Computed values

Y3Fe2Si3 in Cmcm by DFT (r2SCAN) → cell volume per atom 18.9 Å³ per atom
monoclinic VFeTe₃ in P2₁/m by r2SCAN+rVV10, by a search for non-collinear orders → net magnetic moment (non-collinear calculation) 0.00 μB per formula unit
Ba2ZrS4 in I4/mmm by DFT (r2SCAN) → magnetic moment 0.00 μ_B/atom
monteponite (CdO) by derived from AFQMC on cohesion (with the RPA's size correction) → correlation part of the cohesive energy 1.73 eV atom⁻¹
trigonal AlRbP in P3̄m1 by DFT (r2SCAN) → density 2.54 g cm⁻³, energy above the convex hull of competing phases 215 meV atom⁻¹, atomization energy per atom 3.00 eV atom⁻¹, density of states at the Fermi energy 0.14 per eV per atom
TbFeGe2 in P21/m by DFT (r2SCAN) → density 8.18 g cm⁻³, density of states at the Fermi energy 0.48 per eV per atom
VReOF5·4H2O in P21 by r2SCAN+U+rVV10 → bulk modulus K 36 GPa
Heusler AlZrCo₂ (111) by DFT (r2SCAN) → E_surf 2.50 J/m2
monoclinic NiP₂O₆ in C2/c by r2SCAN+U → energy gain of the most stable altermagnetic configuration over the lowest non-altermagnetic one -1.3 meV per magnetic atom
tetragonal AlNaTe₂ in I4/mcm by derived from diffusion Monte Carlo on cohesion (with LDA's fixed nodes) and from the RPA on formation and cohesion (on r2SCAN's orbitals) → RPA underestimate of E_coh 0.15 eV atom⁻¹
LaPd2Al2 in P4/nmm, (101) surface by DFT (r2SCAN) → E_surf 1.35 J/m2
monoclinic Y₂O₃ in C2/m by G0W0 with spin-orbit coupling → theoretical bandgap 6.24 eV; vs experiment: Y2O3 (cubic, Ia-3): band gap 5.6 eV